Computed values

DFT-PBEsol gives InGa2N3 (Cm) (-2% uniaxial strain along [010]) a conduction-band effective mass of 0.09 mₑ.